Calculated properties

We ran PW91 on ordered Zr0.5Ti0.5SiO4 [P-4m2] and found that its energy of mixing from TiSiO4 and ZrSiO4 in the F-43m structure is 4.295 meV/atom.